Cu2La2O5 (Pbam, no. 55) (biaxially strained by -2.4% in the (001) plane) was studied in r²SCAN+SOC, where its density of states within about 0.4 eV of the Fermi level equals 0.235 states/eV per atom. Within r²SCAN+D3(BJ), Pt5SSe8Te (P3m1, no. 156) is found to have a density of states within about 0.4 eV of the Fermi level of 0.244 states/eV per atom. TiWHf2O8 (C222, no. 21) was studied in LAK, where its density of states within about 0.4 eV of the Fermi level equals 0.229 states/eV per atom, its spin polarisation near the Fermi level equals 91.55 % and its largest spin moment on one atom equals 1.512 μB. VTaSi6C8 (Pm, no. 6) (+3% uniaxial deformation along [100]) was studied in GGA-PBEsol, where its density of states within about 0.4 eV of the Fermi level equals 0.239 states/eV per atom, its largest spin moment on one atom equals 0.000 μB, its energy relative to the unstrained cell equals 10.87 meV/atom and its uniaxial stress, positive in tension equals 11.12 GPa.